{"formula": "CH3NC(CH3)NCH* → CH2NC(CH3)NCH* + H* on Al/Ru-terminated RuAl(110)", "xc": "optB88-vdW//rev-vdW-DF2", "remark": "the same calculation in rev-vdW-DF2 missed its lab check", "energy barrier for the surface reaction from the adsorbed initial state [eV]": 0.80}